Computed values

SevenNet-l3i5 (machine-learned potential) gives Lu2InSn3O6 in C2/m (-3% biaxial strain in (010), no Poisson relaxation) an energy relative to the unstrained cell of 27.64 meV/atom and a mean in-plane stress, positive in tension of -10.02 GPa.

PET-OMat-S (machine-learned potential) predicts that Sn4Se3Te in R-3m (+1.5% biaxial strain in (0001), no Poisson relaxation) has an energy relative to the unstrained cell of 3.857 meV/atom and a mean in-plane stress, positive in tension of 1.382 GPa.

PET-OMat-S (machine-learned potential) predicts that ScCu2GaO4 in P-3m1 (+2.25% biaxial strain in the (0001) plane) has an energy relative to the unstrained cell of 8.280 meV/atom and a mean in-plane stress, positive in tension of 4.627 GPa.

LDA gives Zn2CdHgS3Se in Amm2 (+2.25% biaxial strain in the (100) plane) an energy relative to the unstrained cell of 7.819 meV/atom and a mean in-plane stress, positive in tension of 2.512 GPa.

PBEsol gives tialite (aluminium titanate) (ε_[001] = +2%, uniaxial) an energy relative to the unstrained cell of 2.738 meV/atom and a uniaxial stress, positive in tension of 4.173 GPa.

MACE-MPA-0+D3(BJ) (machine-learned potential) predicts that K2CuIrH6 in P-3m1 (+1% equibiaxial strain in (0001)) has an energy relative to the unstrained cell of 0.533 meV/atom and a mean in-plane stress, positive in tension of 0.625 GPa.

HSE06 predicts that Hg4CdSe2Te3 in Imm2 (+1% biaxial strain in (010), no Poisson relaxation) has an energy relative to the unstrained cell of 1.995 meV/atom and a mean in-plane stress, positive in tension of 0.931 GPa.

rVV10 predicts that Mo2SSe2Te in R3m (-1.2% equibiaxial strain in (0001)) has an energy relative to the unstrained cell of 3.781 meV/atom and a mean in-plane stress, positive in tension of -2.374 GPa.

PBEsol gives MgHg2S3 in Cc (ε_[010] = +3.6%, uniaxial) an energy relative to the unstrained cell of 4.495 meV/atom and a uniaxial stress, positive in tension of 1.666 GPa.

r2SCAN gives KLaS2 (potassium lanthanum sulfide) in R-3m (ε_[1-100] = -3%, uniaxial) an energy relative to the unstrained cell of 5.769 meV/atom and a uniaxial stress, positive in tension of -2.062 GPa.

r2SCAN gives BeGaAlSe4 in I-4 (-1.6% equibiaxial strain in (001)) an energy relative to the unstrained cell of 3.127 meV/atom and a mean in-plane stress, positive in tension of -1.428 GPa.

WC gives LiScPtSi in F-43m (+2% biaxial strain in (001), no Poisson relaxation) an energy relative to the unstrained cell of 9.678 meV/atom and a mean in-plane stress, positive in tension of 5.205 GPa.

MACE-MPA-0 (machine-learned potential) gives BaCaAg2Sn2 in Imm2 (-1.5% equibiaxial strain in (100)) an energy relative to the unstrained cell of 2.186 meV/atom and a mean in-plane stress, positive in tension of -0.816 GPa.

PBEsol gives CaCd2Zn2Te5 in R3m (ε_[0001] = -0.75%, uniaxial) an energy relative to the unstrained cell of 0.336 meV/atom and a uniaxial stress, positive in tension of -0.432 GPa.

MACE-MPA-0 (machine-learned potential) predicts that Sn6Si3Ge in R3m (-0.5% uniaxial strain along [11-20]) has an energy relative to the unstrained cell of 0.109 meV/atom and a uniaxial stress, positive in tension of -0.238 GPa.

LDA gives Mg3Zn2Te5 in I-4m2 (ε = +2.25% along [001], all other strain components zero) an energy relative to the unstrained cell of 2.880 meV/atom and a uniaxial stress, positive in tension of 1.322 GPa.

PBEsol gives CaPtPb2O6 in Cmmm (ε_[100] = +4.5%, uniaxial) an energy relative to the unstrained cell of 13.79 meV/atom and a uniaxial stress, positive in tension of 6.976 GPa.

PBEsol predicts that ZnAlSbTe in R3m (ε_[1-100] = +2%, uniaxial) has an energy relative to the unstrained cell of 2.492 meV/atom and a uniaxial stress, positive in tension of 1.405 GPa.

r2SCAN gives GaAl2BP4 in R3m (+1.2% equibiaxial strain in (0001)) an energy relative to the unstrained cell of 3.379 meV/atom and a mean in-plane stress, positive in tension of 2.420 GPa.

CHGNet 0.3.0+D3(BJ) (machine-learned potential) gives cubic calcium metasilicate perovskite in Pm-3m (+1.5% equibiaxial strain in (110)) an energy relative to the unstrained cell of 6.066 meV/atom and a mean in-plane stress, positive in tension of 6.416 GPa.

PET-OMat-S (machine-learned potential) gives Ba2InPO6 in Fm-3m (+2.25% biaxial strain in (001), no Poisson relaxation) an energy relative to the unstrained cell of 11.85 meV/atom and a mean in-plane stress, positive in tension of 5.852 GPa.

PBEsol predicts that GaAlB2N4 in Amm2 (+1.6% equibiaxial strain in (001)) has an energy relative to the unstrained cell of 5.846 meV/atom and a mean in-plane stress, positive in tension of 7.176 GPa.

r2SCAN predicts that BaV2PdO8 in P-3 (+2% biaxial strain in (11-20), no Poisson relaxation) has an energy relative to the unstrained cell of 3.827 meV/atom and a mean in-plane stress, positive in tension of 2.079 GPa.

PBEsol gives In2Te in C2/m (-4.5% equibiaxial strain in (001)) (remark: doubtful) an energy relative to the unstrained cell of 19.87 meV/atom.